Computed values

eulytite (bismuth orthosilicate), (211) surface; r²SCAN; γ_surf 0.96 J/m2
Au₄Ti₃O₈ (R3̄m, No. 166), (022̄1) surface; r²SCAN (remark: may be polar); γ_surf 0.95 J/m2
delta2-molybdenum mononitride, (101̄2) surface; r²SCAN; γ_surf 2.22 J/m2
Co₂NiPt₃ (Cmmm, No. 65), (131) surface; r²SCAN; γ_surf 2.03 J/m2